Simulation summary

- monoclinic Fe4CoNi [Pm]: rSCAN magnetic moment 2.22 μB per atom
- orthorhombic Ba2TiSnO6 [Amm2]: GGA-PBEsol static dielectric constant 26.7
- CuAu-ordered Ga2SbAs [P-4m2]: PET-OMat-S (machine-learned potential) volume 26.9 Å³ per atom
- Hg2STe [R3m], +1.5% uniaxial strain along [11-20], other dimensions held: optB88-vdW density of states within about 0.2 eV of the Fermi level 0.088 states/eV per atom, energy relative to the unstrained cell 1.261 meV/atom, uniaxial stress, positive in tension 0.841 GPa